DFT results

[r2SCAN] rhombohedral SnRe3S4Te4 [R3m, No. 160], P_S defect (next to 3 Re), substituted fraction x = 1/16: density of states within about 0.4 eV of the Fermi energy = 0.400 states/eV per atom
[PBEsol] tetragonal NiSc5Mg4 [P4/mmm, No. 123], Cd_Mg defect (site 1 of 2), 25% Cd doping: density of states within about 0.4 eV of the Fermi energy = 1.000 states/eV per atom